formula; symmetry; method; remark; mixing energy relative to Cd2V2O7 and Zn2V2O7 in the C2/m structure [meV atom⁻¹]
ZnCdV2O7; C2; PBE+U; doubtful: it includes the strain energy of another functional's geometry; 7.321